Computed values

- rearranged form of fluorinated wurtzite ZnO(10-10), with F, recoil ejection of F from the surface, primary knock-on atom F, 1.93 Å deeper than the outermost atom, 3 F–Zn bonds to the slab, directed along the normal toward vacuum, 1.34 nm² cell, 0 K: r2SCAN mean length of its F-Zn bonds to the surface before the kick 2.07 Å, initial Bader charge of the F recoil atom -0.78 e, mean partial charge from Bader analysis on the zinc attached to it before momentum transfer 1.35 e